Calculations on Co$_3$Cr$_2$F$_{15}$ [C2/c] with r2SCAN+U yield a V/N of 11.8 A^3/atom.
Calculations on Ca$_2$AuSb [Fm$\bar{3}$m] with GGA-PBE yield a V/N of 26.6 A^3/atom.
Calculations on Li$_3$MoCl$_6$ [R3m] with r2SCAN+D4 yield a highest magnetic moment on any atom of 1.79 μB, a J$_s$ of 0.00 T and a ferromagnetic stabilization energy relative to the lowest competing magnetic order of -140 meV per magnetic atom.
With GGA-PBE, we obtain for Fe$_2$ScO$_6$ [P$\bar{3}$1m] an enthalpy of formation of -1.81 eV/atom.